Computed values

| Crystal | Space group | Case | Method | Remark | Result | experimental value |
|---|---|---|---|---|---|---|
| hexagonal Ti₆Al₂As | P-62m | on the lattice of Ti6Ga2As | DFT (PBEsol) | - | resistivity ρ at 300 K 53.9 micro-ohm cm | - |
| monoclinic selenium oxydifluoride (SeOF₂) | P2₁/m | at 2 GPa | r2SCAN+D3(BJ) | - | lowest optical-branch frequency at the BZ center (negative for an imaginary mode) 76.83 1/cm | - |
| rhombohedral In₅Ga₂P₃Sb₄ | R3m | - | PET-MAD-S 1.6 (machine-learned potential) | - | elastic constant C44 22.85 GPa; νH 0.296; hardness (Vickers, empirical estimate) 3.556 GPa; longitudinal acoustic velocity (polycrystalline average) 3.942 km/s; polycrystalline transverse sound velocity 2.122 km/s; Debye characteristic temperature from elastic data 228.7 K | - |
| tetragonal Ti₅Co | P4/mmm | - | hybrid DFT (HSE06) | - | mean atomic volume 16.1 Å³ per atom | - |
| monoclinic tin(IV) sulfide (SnS₂) | P2₁ | - | DFT (PBEsol) | - | formation energy per atom -0.26 eV atom⁻¹ | SnS2 (P-3m1): formation enthalpy = -36.7 kcal/mol (298 K) |
| cubic ZnAu₂Sn | Fm-3m | - | vdW-DF-cx | - | formation energy per atom -0.05 eV atom⁻¹ | - |
| tetragonal Ta₂Pt | I4/mcm | - | DFT (PBEsol) | - | formation energy per atom -0.43 eV atom⁻¹ | - |
| tetragonal Ta₂Cu₂Si₂AsP | P4mm | on the lattice of Zr2Cu2Si2AsP | r2SCAN-L | - | density of electronic states g(E) within roughly 0.2 eV on either side of the Fermi level 0.413 states/eV per atom | - |
| wurtzite cadmium(II) oxide | - | +3% biaxial strain in the (10-10) plane | DFT (r2SCAN) | - | E_strain 6.352 meV per atom; ⟨σ∥⟩ (tension positive) 2.209 GPa | - |
| cubic Ti₃AlN₄ | Pm-3m | - | DFT (PBEsol) | - | density of electronic states g(E) within roughly 0.4 eV on either side of the Fermi level 0.376 states/eV per atom; G_VRH 195.9 GPa; Hill-averaged Young's modulus 478.8 GPa; highest Gamma-point phonon wavenumber of the calculated cell 584.6 1/cm; formation energy referenced to the Fm-3m phases of AlN and TiN 119.9 meV per atom; νH 0.222 | - |
| monoclinic Ca₂BiSbO₆ | C2/m | on the lattice of Ca2InSbO6 | SevenNet-0+D3(BJ) (machine-learned potential) | without LO-TO splitting | highest Γ-point phonon frequency 741 1/cm | - |
| Sn5C4Ge | Cm | - | DFT (PBEsol) | - | mean atomic volume 17.9 Å³ per atom | - |